DFT results

Calculations on Na3AsS4 [P-421c] with r²SCAN yield a mass density of 2.56 g/cm³ and an atomization energy per atom of 3.17 eV atom⁻¹.